First-principles data

PET-OMat-S (machine-learned potential) run on MoTa2V3C3 (P3m1, No. 156) finished: elastic constant C44 = 74.80 GPa, Poisson's ratio (Hill average) = 0.305, longitudinal speed of sound in a polycrystal = 6.114 km/s, transverse speed of sound in a polycrystal = 3.237 km/s, elastic Debye temperature = 467.6 K
PET-OMat-S (machine-learned potential) run on TaVSiC3 (P3m1, No. 156) finished: elastic constant C44 = 37.37 GPa, Poisson's ratio (Hill average) = 0.348, longitudinal speed of sound in a polycrystal = 6.461 km/s, transverse speed of sound in a polycrystal = 3.119 km/s, elastic Debye temperature = 454.7 K
MACE-MPA-0 (machine-learned potential) run on ZrCu2Ga (P63/mmc, No. 194) finished: elastic constant C44 = 57.52 GPa, Poisson's ratio (Hill average) = 0.320, longitudinal speed of sound in a polycrystal = 5.125 km/s, transverse speed of sound in a polycrystal = 2.637 km/s, elastic Debye temperature = 352.2 K
PET-OMat-S (machine-learned potential) run on Zr3IrGa5 (P-62m, No. 189) finished: elastic constant C44 = 88.92 GPa, Poisson's ratio (Hill average) = 0.274, longitudinal speed of sound in a polycrystal = 4.885 km/s, transverse speed of sound in a polycrystal = 2.725 km/s, elastic Debye temperature = 346.4 K